First-principles data

HSE06 run on AgIn6Au5Sn3 [P1], neutral Sn antisite on the Au site (next to 1 Ag, 6 In and 1 Sn), relative to the pure elements, supercell of 30 atoms (remark: doubtful: it includes the strain energy of another functional's geometry) finished: formation energy = 1.1 eV
WC run on Ga3Al3PAs5 [Pmm2], neutral P antisite on the Al site (site 1 of 2), relative to the pure elements, supercell of 24 atoms (remark: doubtful: it includes the strain energy of another functional's geometry) finished: formation energy = 2.7 eV